Formula  Space group  System  Theory  Remark  Result
LiRhS2  R-3m, no. 166  -  PET-OMat-S (machine-learned potential)  -  min. optical phonon freq. at Γ (imag. as negative) 108.1 1/cm
ordered Cu5Al0.5In0.5  P-62m, no. 189  +2% biaxial strain parallel to (0001)  PBEsol  -  electronic DOS in a window of about ±0.4 eV centered on the Fermi energy 0.292 states/eV per atom; elastic strain energy 7.625 meV per atom; average of the two in-plane principal stresses (tension taken as positive) 5.045 GPa
ZrNbSe4  P2/m, no. 10  +3% uniaxial deformation along [001]  GFN1-xTB (tight binding)  doubtful: it relaxed to a cell whose proportions differ from the given one's by over 8%  volume 21.0 Å³ per atom
PbTa2O2F8  P-1, no. 2  in the unit cell of PbV2O2F8  r²SCAN+rVV10  doubtful: it relaxed to a cell whose proportions differ from the given one's by over 8%  calculated E_g (direct) 4.699 eV
Cs2KVBr6  Fm-3m, no. 225  -  PBEsol  doubtful: the average over energy may be far from the value at the Fermi level itself, and can even change the other way  electronic DOS in a window of about ±0.2 eV centered on the Fermi energy 0.758 states/eV per atom
ordered CrCu2Al2.5In1.5  C2, no. 5  -  r²SCAN  doubtful: it includes the strain energy of another functional's geometry  formation energy 0.02 eV atom⁻¹
MnPdSeS3  Cm  -  r²SCAN+rVV10  -  min. Pd–1NN distance 2.388 Å; longest Pd bond length in the first coordination shell 2.498 Å
KHgTe  C2/m  -  PBEsol  doubtful  orientationally averaged electronic relative permittivity ε_r,∞ 9.333; static refractive index n(0) averaged over directions 3.055
C4H12F4O2Se2Sn2  P-1, no. 2  pressurized to 8 GPa  B1WC  -  calculated energy band gap 4.45 eV
Cu2Al3  P-3m1, no. 164  -1.6% biaxial strain parallel to (10-10)  r²SCAN  -  calculated energy band gap 0.00 eV
Co5Al4Sn  P4/mmm  -  HISS  -  calculated energy band gap 0.00 eV
V2MoGe2  P4/mbm  -  PBEsol  without LO-TO splitting  ω_max(Γ) 333 1/cm
InAl5As3Sb3  P3m1, no. 156  -  PBEsol  -  bulk modulus 59 GPa
ordered In0.8Al0.2P0.6Sb0.2As0.2  Cm, no. 8  ordering with P1 symmetry, 67% of pairs unlike  vdW-DF2  doubtful: it includes the strain energy of another functional's geometry  E − E(Cm ordering) 3.384 meV per atom
V2P  Pnma, no. 62  -  r²SCAN  -  volume 12.6 Å³ per atom
Fe4IrPdGe2  P-4m2, no. 115  -  HISS  -  electronic DOS in a window of about ±0.2 eV centered on the Fermi energy 0.199 states/eV per atom; spin polarization P close to the Fermi level 19.22 %; maximum atom-resolved spin moment 3.252 Bohr magnetons
ordered Ga0.5Al0.375In0.125As0.75P0.25  Cm, no. 8  -  HSE06  -  calculated energy band gap 1.79 eV
Ta5WMo6  Immm, no. 71  -  PBEsol  -  min. optical phonon freq. at Γ (imag. as negative) 118.4 1/cm
CaTiIrAl  P4/nmm, no. 129  -1.5% (110) biaxial strain, out-of-plane dimension fixed  SCAN+rVV10  -  elastic strain energy 7.590 meV per atom; average of the two in-plane principal stresses (tension taken as positive) -4.563 GPa
PuRu3C  Pm-3m  -  MS-PBEl  -  volume 14.0 Å³ per atom
MoReTe4  P-6m2, no. 187  -  LDA  -  electronic DOS in a window of about ±0.2 eV centered on the Fermi energy 0.674 states/eV per atom
TeP2O6F2  P-3, no. 147  -  r²SCAN+rVV10  -  hole effective mass (harmonic mean over directions) 2.850 m_e
B2NSb  -  2D sheet, in-plane strain: +2.25%, biaxial  r²SCAN  -  electron affinity (EA) 4.32 eV
SiSeS  Pm, no. 6  -  rev-vdW-DF2  doubtful: it relaxed to a cell whose proportions differ from the given one's by over 8%  E − E(Pbcm order, 33% unlike pairs) 2.953 meV per atom
CdSnO3  R-3, no. 148  pressurized to 10 GPa  HSE06  -  average electron effective mass 0.23 m_e
B-Ta2O5  -  -4.5% uniaxial deformation along [100]  r²SCAN  -  elastic strain energy 22.06 meV per atom; uniaxial normal stress (compression negative) -12.74 GPa
LaZnGe  P6_3/mmc, no. 194  -  PBEsol  -  bulk modulus 80 GPa
Pt2AuTe6  P-31m, no. 162  -  OFR2  -  volume 24.9 Å³ per atom
Hf2CuCo3  P6_3/mmc, no. 194  -  LDA  -  magnetic moment per atom 0.00 Bohr magnetons per atom
FeRuPt4Ni4  P4mm  +1.5% biaxial strain in the (110) plane, other dimensions held  r²SCAN  -  calculated energy band gap 0.00 eV
K3ScF6  I4/m  -  PET-MAD-S 1.6+D3(BJ) (machine-learned potential)  -  volume 16.9 Å³ per atom
Zr2N2Te  Immm, no. 71  -  PBEsol  -  min. optical phonon freq. at Γ (imag. as negative) 22.30 1/cm; lowest photon energy hν with α ≥ 10 μm⁻¹ 2.198 eV; R at 589 nm 38.42 %; real refractive index (589 nm) 4.240; 589 nm extinction coefficient 0.286; real refractive index (193 nm) 2.193